DFT results

Pt3PdNi4 [P4mm], Cu substituting for Ni (site 2 of 4), 12.5% Cu; r²SCAN; density of states within about 0.4 eV of the Fermi energy: 0.967 states/eV per atom; spin polarization near the Fermi level: -52.93 %; total spin magnetic moment of the cell: 8.246 μB; largest single-site spin moment (m_max): 1.029 μB
CuMo2Ti3 [P4/mmm], neutral copper-on-molybdenum antisite, 24-atom supercell; PBEsol; density of states within about 0.4 eV of the Fermi energy: 1.052 states/eV per atom
MoSi2-type Ti2Pd [I4/mmm], La substituting for Ti, 1 in 18; r²SCAN+SOC; density of states within about 0.4 eV of the Fermi energy: 0.765 states/eV per atom
Bi2Ti [Fddd]; r²SCAN+D3(BJ)-ATM; density of states within about 0.4 eV of the Fermi energy: 0.513 states/eV per atom